Calculated properties

AgFeO2 [Cmcm], +2% uniaxial strain along [100]
functional: r²SCAN+rVV10
largest atomic spin magnetic moment: 3.908 Bohr magnetons